* Ba2Ca3Bi4 (P2_1/c, monoclinic): HSE06 + SOC number density of carriers of each sign without doping at 300 K 3.8e+16 cm⁻³, number density of carriers of each sign without doping at 600 K 3.9e+18 cm⁻³, number density of carriers of each sign without doping at 900 K 2.5e+19 cm⁻³
* AgSn2As3 (Cc, monoclinic), n-type carriers: HSE06 + SOC thermoelectric power at 600 K and a carrier density of 1e+18 cm⁻³ -47 uV/K, thermoelectric power at 600 K and a carrier density of 1e+19 cm⁻³ -118 uV/K, thermoelectric power at 600 K and a carrier density of 1e+20 cm⁻³ -102 uV/K
* InAl2P3 (Cc, monoclinic), T/K = 600: r²SCAN upper cut-off frequency enclosing 50% of the integrated spectral thermal conductivity κ(ω) 46 cm^-1, upper cut-off frequency enclosing 90% of the integrated spectral thermal conductivity κ(ω) 159 cm^-1
* Ca3W2N6 (I4/mmm): r²SCAN NN W–N separation 1.81 Å, NN Ca–N separation 2.40 Å